When the As_Al substitutional defect near the Al2O3/In0.5Ga0.5As(001) interface (cation-terminated In0.5Ga0.5As face) (2.1 Å into the amorphous Al2O3 from interface 1, the upper cation-terminated (001) face of In0.5Ga0.5As against Al2O3, at a site bonded to 6 O) is calculated with HSE06 hybrid DFT (remark: one site in one model; this method missed its lab check), the isotropic As-75 hyperfine coupling of the atom with the most spin (charge state +1) is 6324.7 MHz.
We ran HSE06 hybrid DFT on As_Ga defect close to the pseudomorphic In0.5Ga0.5As-on-InP(001) interface (d = 8.1 Å from interface 1 into In0.5Ga0.5As, NN: 4 As) (remark: one site in one model; this method missed its lab check) and found that its isotropic As-75 hyperfine coupling of the atom with the most spin (charge state +1) is 235.3 MHz.